When SrAl2As2 (R-3m) is calculated with r2SCAN+rVV10, the rms displacement along one axis at 0 K (Sr) is 0.043 Å, the rms displacement along one axis at 0 K (Al) is 0.054 Å and the rms displacement along one axis at 0 K (As) is 0.041 Å.

When Nb4Co5Bi5 (I-4) is calculated with r2SCAN meta-GGA, the isochoric specific heat at 298 K is 0.191 J/(g K).

We ran r2SCAN meta-GGA on Cu3 Nb1 Se3 Te1 (#160) and found that its electron Frohlich coupling is 0.118, its electron polaron binding is 3.4 meV, its electron polaron mass is 1.1 m_e, its hole Frohlich coupling is 0.087, its hole polaron binding is 2.5 meV and its hole polaron mass is 0.63 m_e.

We ran HSE06+SOC on conduction-band electrons in In1 N1 (#216) and found that its Seebeck coefficient at 300 K (doping 1e+18 per cm³) is -138 μV/K and its Seebeck coefficient at 300 K (doping 1e+19 per cm³) is -45 μV/K.

We ran r2SCAN meta-GGA on P5 Tm1 (#11) (at 600 K) and found that its lattice thermal conductivity within one 100 nm grain (a) is 2.0 W/(m K), its lattice thermal conductivity within one 100 nm grain (b) is 3.0 W/(m K) and its lattice thermal conductivity within one 100 nm grain (c) is 2.4 W/(m K).

We ran r2SCAN meta-GGA on Ag1 Ca1 Sb1 (#62) and found that its rms displacement along one axis at 0 K (Ca) is 0.054 Å, its rms displacement along one axis at 0 K (Ag) is 0.051 Å and its rms displacement along one axis at 0 K (Sb) is 0.039 Å.

When Cu1 Ni3 O4 (#65) is calculated with r2SCAN+U and HSE06, the static dielectric constant is 13.

When Y2NiRu3 (R-3m) is calculated with r2SCAN meta-GGA, the phonon-limited resistivity at 300 K is 37 μΩ cm.

When R-Nb₂O₅ (#12) is calculated with r2SCAN meta-GGA, the nearest neighbours (Nb–O) is 1.77 Å.

When alpha-NaFeO2-type SrHfN₂ is calculated with r2SCAN meta-GGA, the mean on site force constant (Sr) is 142 N/m, the mean on site force constant (Hf) is 242 N/m and the mean on site force constant (N) is 168 N/m.

We ran r2SCAN meta-GGA on Au1 K3 Sn4 (#59) and found that its electronic permittivity is 11.9, its ionic permittivity is 4.10, its refractive index is 3.45, its birefringence is 1.578, its reflectance below the gap is 0.303 and its electronic polarisability is 54.4 Å³ per formula unit.

When Ag1 Al2 Au1 Te4 (#82) is calculated with r2SCAN and r2SCAN+rVV10, the highest polar longitudinal frequency is 328 cm-1.

When Mg1 Sn1 Sr1 (#62) is calculated with r2SCAN meta-GGA, the highest mode slope is 7.5 cm-1/GPa, the highest mode Gruneisen parameter is 1.27, the least Gruneisen parameter of modes from 50 cm-1 is 0.7 and the bulk modulus is 39 GPa.

When Ba2 Cl1 F7 Mn1 Ni1 (#11) is calculated with r2SCAN+U (remark: has imaginary modes), the most imaginary phonon frequency is -19 cm-1, the highest phonon frequency is 514 cm-1 and the highest longitudinal phonon frequency at gamma is 513 cm-1.

We ran r2SCAN meta-GGA on Ga4 O8 Si1 (#12) and found that its nearest neighbours (Si–O) is 1.72 Å and its nearest neighbours (Ga–O) is 1.81 Å.

When BaRhTeO6 (P312) is calculated with r2SCAN meta-GGA, the energy above hull is 7 meV/atom, the cohesive energy is 4.59 eV/atom, the density is 5.58 g/cm³ and the formation energy with spin-orbit coupling is -1.605 eV/atom.

When ZnFe(PO4)2 (P21/m) is calculated with r2SCAN+U, the rms displacement along one axis at 298 K (Zn) is 0.095 Å, the rms displacement along one axis at 298 K (Fe) is 0.080 Å, the rms displacement along one axis at 298 K (P) is 0.077 Å and the rms displacement along one axis at 298 K (O) is 0.096 Å.

When Hf1 O6 Sr1 W1 (#163) is calculated with r2SCAN meta-GGA, the mean phonon frequency (Sr) is 121 cm-1, the mean phonon frequency (Hf) is 151 cm-1, the mean phonon frequency (W) is 185 cm-1 and the mean phonon frequency (O) is 454 cm-1.

We ran r2SCAN meta-GGA on B2 Ba1 O6 Zn2 (#19) (remark: signs depend on the cell's orientation) and found that its piezoelectric strain coefficient (d14) is 10.5 pC/N, its piezoelectric strain coefficient (d25) is -0.4 pC/N and its piezoelectric strain coefficient (d36) is -1.5 pC/N.

When Tb1 Te2 Tl1 (#166) is calculated with r2SCAN and r2SCAN+rVV10, the electronic permittivity is 9.05, the ionic permittivity is 11.4, the refractive index is 3.01, the birefringence is 0.075, the reflectance below the gap is 0.251 and the electronic polarisability is 23.8 Å³ per formula unit.

When hole-type charge carriers in Mg5 S1 Se4 (#71) is calculated with HSE06+SOC, the Seebeck coefficient at 300 K (doping 1e+18 per cm³) is 515 μV/K, the Seebeck coefficient at 300 K (doping 1e+19 per cm³) is 318 μV/K, the Seebeck coefficient at 300 K (doping 1e+20 per cm³) is 132 μV/K and the Seebeck coefficient at 300 K (doping 1e+21 per cm³) is 51 μV/K.

When hole-type charge carriers in F6 Hf1 Mg1 (#148) is calculated with HSE06+SOC (remark: The holes are so heavy that they may hop rather than move in bands, which the calculation assumes), the Seebeck coefficient at 300 K (doping 1e+18 per cm³) is 838 μV/K, the Seebeck coefficient at 300 K (doping 1e+19 per cm³) is 640 μV/K, the Seebeck coefficient at 300 K (doping 1e+20 per cm³) is 442 μV/K and the Seebeck coefficient at 300 K (doping 1e+21 per cm³) is 246 μV/K.

When As1 Bi1 Ca3 (#59) is calculated with r2SCAN+SOC (remark: The undoped crystal's own electrons and holes change the coefficient by 10 μV/K or more up to 10¹⁹ per cm³ at 900 K, and the second set's often at heavier doping and lower temperature too. Those values, of which some even have their sign reversed, hang on the gap, and on giving electrons and holes the same relaxation time. r2SCAN usually makes a gap too narrow. HSE06 gives these bands a gap of 0.90 eV), the undoped carriers of each sign (600 K) is 6.4e+16 per cm³ and the undoped carriers of each sign (900 K) is 1.7e+18 per cm³.

We ran r2SCAN meta-GGA on O1 Sb1 Y1 Zn1 (#129) (at 600 K) and found that its cubic forces at classical thermal displacements percent of harmonic is 27, its four phonon percent of heat carrying phonons scattering is 20 and its tunnelling percent of conductivity is 16.